Formula	System	Theory	Remark	Lower bound on the transition state's imaginary frequency [cm-1]
bare Si(100), with buckled dimers (p(2×2))	reaction ZrCl4 → ZrCl3* + Cl* (dissociative adsorption), 1.18 nm² cell	r2SCAN+rVV10	the saddle covers only a later part of the step; so low a frequency is only rough	40